Calculated properties

When CaMgTi2O6 in R3 is calculated with evGW0, the computed energy gap is 5.88 eV.
We ran G0W0 with spin-orbit coupling on Tl2SnF4 in Fmm2 and found that its computed energy gap is 3.90 eV.
When VRuAs in P-62m is calculated with HSE06, the computed energy gap is 0.00 eV.
We ran r²SCAN+U on Li2CuCoO4 in P2/m (no spin) and found that its computed energy gap is 0.00 eV.
We ran r²SCAN+rVV10 on La3MoO6(BO3) in P6_3 and found that its computed energy gap is 2.82 eV.
When HgZn(AsO4)(OH) in Pnma is calculated with r²SCAN+rVV10, the computed energy gap is 2.06 eV.
When Sc2O2Se in P6_3/mmc is calculated with HSE06, the computed energy gap is 2.17 eV.
When MgBeBr4 in C2/m is calculated with HSE06, the computed energy gap is 5.43 eV.
When Cs2BiInBr6 in R-3 is calculated with HSE06, the computed energy gap is 1.25 eV.
We ran HSE06 on HBO2 in Cc and found that its computed energy gap is 9.00 eV.
When Li5Rh2AlSi2 in R3m is calculated with r²SCAN, the computed energy gap is 0.00 eV.
We ran HSE06 on cubic CdO2 and found that its computed energy gap is 3.16 eV.